Calculated properties

* Ti(0001) with adsorbed SiCl$_{4}$ and no other surface species or termination layer, coverage 0.84 per nm², reacted: split into Si (on Ti) and 4 × Cl (on Ti), 4 Si-Cl bonds opened: r2SCAN+rVV10 (remark: this method missed its lab check; the slab's magnetism is unchecked; the slab's magnetism is probably much exaggerated; other products may be lower) energy change on reactive adsorption of the gas-phase molecule (negative if exothermic) -8.99 eV
* IrAl (space group Pm-3m), H migration by the interstitial mechanism, no tunneling, under 1 bar of H2, as if the solution stayed dilute and no compound formed: r2SCAN + harmonic transition-state theory (remark: not checked against measurements; the real crystal is probably full of vacancies, unlike this ideal one) log10 P (permeability in atoms/m/s, T = 100 °C) -12.5, log10 P (permeability in atoms/m/s, T = 400 °C) 1.8, log10 P (permeability in atoms/m/s, T = 800 °C) 8.4